Simulation summary

HF-induced splitting of SiF3-OSi(OH)F2 (SiO2 model cluster) at its Si–O bond under aqueous conditions, explicit solvation by 3 further H2O, 1 mol dm⁻³ etchant, by an associative mechanism / PBE0-D3(BJ)/SMD//B3LYP-D4 (remark: this method missed its lab check) / Gibbs free energy of the product complex relative to the separated reactants at 25 °C: 3.6 kJ mol⁻¹
H2PO4⁻-induced Si–N scission of Si(OSiH3)(NH2)2-NHSiH3 (SiON cluster model) in water, explicit solvation by 3 further H2O, 1 mol dm⁻³ etchant, by an associative mechanism / PBE0-D3(BJ)/SMD//B3LYP-D4 (remark: this method missed its lab check) / Gibbs free energy of the product complex relative to the separated reactants at 25 °C: -25.6 kJ mol⁻¹
cleavage of Si-C in Si(OH)2F-CH2SiH3 by 2 HF (aq), cluster model of SiC or SiCO, reactants plus 3 explicit H2O, preformed etchant complex conc. 1 M, associative mechanism / ωB97M-V/SMD//B3LYP-D4 (remark: this method missed its lab check) / Gibbs free energy of the product complex relative to the separated reactants at 25 °C: -76.6 kJ mol⁻¹
neutral Si–Ge bond hydrolysis in Si(GeH3)(OH)F–GeH3 (SiGe cluster model) in water, associative reaction in pure water with 3 more waters included explicitly / LC-ωPBE-D3(BJ)/SMD//B3LYP-D4 (remark: this method missed its lab check) / Gibbs free energy of the product complex relative to the separated reactants at 25 °C: -82.4 kJ mol⁻¹
the aqueous cleavage of the Si-Ge bond of SiH2(GeH3)-GeH3 (a cluster model of SiGe) by OH⁻, 1 further explicit water, etchant at 1 mol/L, associative path / DLPNO-CCSD(T)/CBS//B3LYP-D4 plus ωB97M-V/SMD solvation (remark: this method missed its lab check; with so few waters the separated reactants lie too high, so the etchant seems too reactive) / Gibbs free energy of the product complex relative to the separated reactants at 25 °C: -68.2 kJ mol⁻¹
the aqueous oxidation of the Si-Ge bond of SiF3-Ge(SiH3)3 (a cluster model of SiGe) by peracetic acid, 3 further explicit waters, etchant at 1 mol/L, multistep oxidation / r²SCAN-D4/SMD//B3LYP-D4 (remark: this method missed its lab check) / Gibbs free energy of the product complex relative to the separated reactants at 25 °C: -424.4 kJ mol⁻¹
Si–N bond cleavage by H3PO4 together with H3O⁺ in the silicon nitride cluster model Si(NHSiH3)3-NH2 in aqueous solution, reactants plus 3 explicit H2O, preformed etchant complex conc. 1 M, associative mechanism / r²SCAN-D4/SMD//B3LYP-D4 (remark: this method missed its lab check) / Gibbs free energy of the product complex relative to the separated reactants at 25 °C: -84.8 kJ mol⁻¹
H3PO4-induced splitting of InCl2(H2O)-NHIn(OH)2(H2O) (InN model cluster) at its In–N bond under aqueous conditions, plus 3 explicit H2O, etchant conc. 1 M, route beginning with attachment of the incoming group to the metal / PBE0-D3(BJ)/SMD//B3LYP-D4 (remark: this method missed its lab check; includes the metal's uptake of water; the metal may hold too few waters; forms with a further bridge, which can be much lower, were left out) / Gibbs free energy of the product complex relative to the separated reactants at 25 °C: -80.4 kJ mol⁻¹
the aqueous cleavage of the Ge-Ge bond of Ge(OGeH3)3-GeH3 (a cluster model of germanium under its native oxide) by F⁻, 3 further explicit waters, etchant at 1 mol/L, associative path / ωB97M-V/SMD//B3LYP-D4 (remark: this method missed its lab check) / Gibbs free energy of the product complex relative to the separated reactants at 25 °C: 15.9 kJ mol⁻¹
the aqueous cleavage of the In-As bond of In(OH)2(H2O)-AsH2 (a cluster model of InAs) by HF, 2 further explicit waters, etchant at 1 mol/L, a path on which the metal first binds the new group / LC-ωPBE-D3(BJ)/SMD//B3LYP-D4 (remark: this method missed its lab check; includes the metal's uptake of water; the metal may hold too few waters) / Gibbs free energy of the product complex relative to the separated reactants at 25 °C: 15.6 kJ mol⁻¹